We ran B2GP-PLYP-D3(BJ)//ωB97X-D3(BJ) on the removal of one hydrogen atom from an isolated RhH(PF3) molecule to leave Rh(PF3) (remark: not checked against measurements) and found that its bond dissociation energy D_0 is 2.72 eV.

When the gas-phase dissociation GeH2(iPr) → GeH2 + iPr is calculated with PBE0-D3(BJ)//ωB97X-D3(BJ) (remark: not checked against measurements), the bond dissociation energy D_0 is 1.89 eV.